First-principles data

gas-phase dissociative electron attachment e⁻ + allyl → C2H3 + CH2⁻, parent molecule: allyl radical; PBE0-D3(BJ)//ωB97X-D3(BJ) (remark: not checked against measurements); thermodynamic threshold energy at 0 K: 4.79 eV
gas-phase dissociative electron attachment e⁻ + ZnMePh → ZnPh + CH3⁻; ωB97M-V//ωB97X-D3(BJ) (remark: not checked against measurements); thermodynamic threshold energy at 0 K: 3.13 eV
gas-phase ion-pair formation e⁻ + V(OMe) → V⁺ + OCH3⁻ + e⁻; ωB97M-V//ωB97X-D3(BJ) (remark: not checked against measurements); thermodynamic threshold energy at 0 K: 8.87 eV
gas-phase dissociative ionization e⁻ + AsH(tBu) → AsH + tBu⁺ + 2 e⁻; r2SCAN-D4//ωB97X-D3(BJ) (remark: not checked against measurements); thermodynamic threshold energy at 0 K: 8.80 eV
the gas-phase dissociative electron attachment e⁻ + GeF2Cl → GeF2⁻ + Cl; PBE0-D3(BJ)//ωB97X-D3(BJ) (remark: not checked against measurements); thermodynamic threshold energy at 0 K: 0.91 eV
gas-phase dissociative ionization e⁻ + BF3(py) → BF3 + pyridine⁺ + 2 e⁻, py: pyridine; PBE0-D3(BJ)//ωB97X-D3(BJ) (remark: not checked against measurements); thermodynamic threshold energy at 0 K: 9.96 eV
gas-phase dissociative electron attachment e⁻ + BMe2(NEtMe) → BMe(NEtMe)⁻ + CH3; B2GP-PLYP-D3(BJ)//ωB97X-D3(BJ) (remark: not checked against measurements); thermodynamic threshold energy at 0 K: 4.43 eV
the gas-phase ion-pair formation e⁻ + InMe(tBu) → InMe⁻ + tBu⁺ + e⁻; B2GP-PLYP-D3(BJ)//ωB97X-D3(BJ) (remark: not checked against measurements); thermodynamic threshold energy at 0 K: 7.25 eV
dipolar dissociation (DD) channel e⁻ + CH2CHO → [CH2]⁻ + [HCO]⁺ + e⁻ (gas phase), parent molecule: vinoxy radical; r2SCAN-D4//ωB97X-D3(BJ) (remark: not checked against measurements); thermodynamic threshold energy at 0 K: 12.05 eV
the gas-phase dissociative electron attachment e⁻ + SnCl2(CO) → SnCl(CO)⁻ + Cl; r2SCAN-D4//ωB97X-D3(BJ) (remark: not checked against measurements); thermodynamic threshold energy at 0 K: 2.22 eV
gas-phase dissociative electron attachment e⁻ + In(tBu)3 → In(tBu)2 + tBu⁻; B2GP-PLYP-D3(BJ)//ωB97X-D3(BJ) (remark: not checked against measurements); thermodynamic threshold energy at 0 K: 2.23 eV
dissociative electron attachment to gas-phase OsH4 yielding H⁻ and OsH3; CCSD(T)//ωB97X-D3(BJ) (remark: not checked against measurements); thermodynamic threshold energy at 0 K: 2.26 eV
CFBr2 + H⁺ + 2e⁻ channel in the electron ionization of gas-phase CHFBr2; ωB97M-V//ωB97X-D3(BJ); thermodynamic threshold energy at 0 K: 17.57 eV
gas-phase dissociative ionization e⁻ + SiCpMe → SiCp + CH3⁺ + 2 e⁻; ωB97M-V//ωB97X-D3(BJ) (remark: not checked against measurements); thermodynamic threshold energy at 0 K: 12.75 eV
the gas-phase dissociative ionization e⁻ + HOCl → OH⁺ + Cl + 2 e⁻; r2SCAN-D4//ωB97X-D3(BJ) (remark: not checked against measurements); thermodynamic threshold energy at 0 K: 15.28 eV
the gas-phase dissociative electron attachment e⁻ + nPrSH → nPr⁻ + SH, parent molecule: 1-propanethiol; CCSD(T)//ωB97X-D3(BJ) (remark: not checked against measurements); thermodynamic threshold energy at 0 K: 3.14 eV
the gas-phase dissociative electron attachment e⁻ + 4-CF3C6H4NH2 → C7H5F3N (SMILES [NH]c1ccc(C(F)(F)F)cc1) + H⁻, parent molecule: 4-(trifluoromethyl)aniline; ωB97M-V//ωB97X-D3(BJ) (remark: not checked against measurements); thermodynamic threshold energy at 0 K: 3.23 eV
AlCl(NCO) + Cl⁺ + 2e⁻ channel in the electron ionization of gas-phase AlCl2(NCO); ωB97M-V//ωB97X-D3(BJ) (remark: not checked against measurements); thermodynamic threshold energy at 0 K: 18.09 eV
neutral loss of OH on electron ionization of gaseous Pb(OH)2 (products: Pb(OH)⁺ + OH + 2 e⁻); r2SCAN-D4//ωB97X-D3(BJ) (remark: not checked against measurements); thermodynamic threshold energy at 0 K: 10.43 eV
gas-phase ion-pair formation e⁻ + GeHMe2Cl → GeMe2Cl⁺ + H⁻ + e⁻; PBE0-D3(BJ)//ωB97X-D3(BJ) (remark: not checked against measurements); thermodynamic threshold energy at 0 K: 9.73 eV
FeI(CO)⁻ formation through loss of neutral CO in DEA to gaseous FeI(CO)2; PBE0-D3(BJ)//ωB97X-D3(BJ) (remark: not checked against measurements); thermodynamic threshold energy at 0 K: -0.56 eV
fragmentation of gaseous La(OH)2 into La(OH) and OH⁻ upon electron capture; CCSD(T)//ωB97X-D3(BJ) (remark: not checked against measurements); thermodynamic threshold energy at 0 K: 3.30 eV
the gas-phase dissociative ionization e⁻ + Zr(NMe2)2(OH)2 → Zr(NMe2)(OH)2 + NMe2⁺ + 2 e⁻; r2SCAN-D4//ωB97X-D3(BJ) (remark: not checked against measurements; a ground state's spin is unsure; the ion is taken intact, though it has a lower isomer); thermodynamic threshold energy at 0 K: 12.03 eV
gas-phase DEA pathway from ZnCl2(AsH3) to Cl plus a ZnCl(AsH3)⁻ ion consisting of weakly bound subunits; CCSD(T)//ωB97X-D3(BJ) (remark: not checked against measurements); thermodynamic threshold energy at 0 K: 2.41 eV